Computed values

gaseous SiF3(OMe), name: trifluoro(methoxy)silane / binary-encounter-Bethe (BEB) theory on G0W0 levels//ωB97X-D3(BJ) (remark: not checked against measurements) / electron energy at the peak of the ionization cross section 103 eV